Calculated properties

* HfZr5N6 (space group P-6m2): PBEsol atomic volume 11.7 Å3/atom
* monoclinic Ge1 Ni2 Si3 Ti2 (space group Pm), under biaxial strain of +3% in the (001) plane, other dimensions fixed: PBE mean nearest-neighbour (NN) spacing 2.458 Å, minimum first-shell distance around Ti 2.617 Å, maximum distance from Ti to its first-shell neighbors 3.159 Å
* trigonal Al3 O6 Sc1 (space group P-3m1), under biaxial strain of -1% in the (0001) plane: PBEsol static ε$_{r}$ 14.3
* rhombohedral C5 Si4 Sn1 (space group R3m), under biaxial strain of -1% in the (10-10) plane: LDA c 38.56 Å, mass per unit volume 4.367 g/cc, mean nearest-neighbour (NN) spacing 1.877 Å, minimum first-shell distance around Sn 2.032 Å, maximum distance from Sn to its first-shell neighbors 2.155 Å, strain perpendicular to the (10-10) plane 0.427 %